Computed values

Formula; Symmetry; Method; Result
ScInSiGeO7; No. 1; PBE; mean distance from Ge to its 4 nearest neighbours 1.765 Å
Si4GeCSn2; No. 8; r²SCAN; "mean distance from Ge to its 4 nearest neighbours 2.456 Å; mean distance from C to its 4 nearest neighbours 2.147 Å"
SnGeC2Si8; Cm; PBE; "mean distance from Ge to its 4 nearest neighbours 2.475 Å; mean distance from C to its 4 nearest neighbours 2.064 Å"
YInSiGeO7; P1; PBE; mean distance from Ge to its 4 nearest neighbours 1.766 Å
SnSi5GeC5; No. 8; PBEsol; "mean distance from Ge to its 4 nearest neighbours 2.271 Å; mean distance from C to its 4 nearest neighbours 1.982 Å"
Sn2Si3GeN8; No. 6; r²SCAN; "mean distance from Ge to its 4 nearest neighbours 1.882 Å; mean distance from Si to its 4 nearest neighbours 1.768 Å"
SnGeSi2O8; C2; PBE; "mean distance from Ge to its 4 nearest neighbours 1.758 Å; mean distance from Sn to its 4 nearest neighbours 1.952 Å"
Sn4GeCSi10; No. 8; PBEsol; "mean distance from Ge to its 4 nearest neighbours 2.430 Å; mean distance from C to its 4 nearest neighbours 2.117 Å"
GeSi5; No. 12; PBE; mean distance from Ge to its 4 nearest neighbours 2.427 Å
SiGeN2O; No. 9; PBE; "mean distance from Ge to its 4 nearest neighbours 1.826 Å; mean distance from Si to its 4 nearest neighbours 1.720 Å"